{"formula": "c-Si", "case": "substitutional Tl, charge 0, spin 1/2, about C3v symmetry, nucleus: Si with 4 Si at 2.35 to 2.36 Å, 5.82 Å from the atom with the most spin, mean of 3 alike", "xc": "DFT-HSE06", "remark": "probably depends on the cell's size; the isotropic part lacks core polarization", "smallest-magnitude principal value of the ²⁹Si hyperfine tensor [MHz]": -0.90, "²⁹Si principal hyperfine coupling constant (intermediate in magnitude) [MHz]": -1.15, "silicon-29 hyperfine interaction along the principal axis of strongest coupling [MHz]": -6.30}